When Ge2BiSb3Te5Se3 (Cm, #8) is calculated with optB88-vdW (remark: doubtful: it includes the strain energy of another functional's geometry), the mixing energy relative to Ge2BiSb3Te8 and Ge2BiSb3Se8 in the Cm structure is 10.47 meV/atom.